{"formula": "a Ga vacancy near the interface of Al2O3 on As-terminated In0.5Ga0.5As(001)", "case": "2.4 Å into the In0.5Ga0.5As from interface 2, the lower As-terminated (001) face of In0.5Ga0.5As against Al2O3, at a site bonded to 4 As", "xc": "HSE", "remark": "one site in one model; one charge is only metastable; the defect moves or rebonds away from this site; not converged with the cell's size; this method missed its lab check; includes rebonding", "defect transition level above the valence band of In0.5Ga0.5As for charge -2 → -1, without lattice relaxation after the transition [eV]": 0.04, "E_relax after vertical transition (-2 → -1) [eV]": 1.44, "mass-weighted structural difference between the equilibrium geometries in charge states -1 and -2 [amu^½ Å]": 26.6}
{"formula": "Ga on As's site near the interface of pseudomorphic In0.5Ga0.5As on InP(001)", "case": "1.0 Å into the In0.5Ga0.5As from interface 1, at a site bonded to 1 Ga + 3 In", "xc": "HSE", "remark": "one site in one model; not converged with the cell's size; this method missed its lab check", "defect transition level above the valence band of In0.5Ga0.5As for charge 0 → -1, without lattice relaxation after the transition [eV]": 0.72, "E_relax after vertical transition (0 → -1) [eV]": 0.25, "defect transition level above the valence band of In0.5Ga0.5As for charge -1 → 0, without lattice relaxation after the transition [eV]": 0.26, "E_relax after vertical transition (-1 → 0) [eV]": 0.21, "mass-weighted structural difference between the equilibrium geometries in charge states 0 and -1 [amu^½ Å]": 3.8}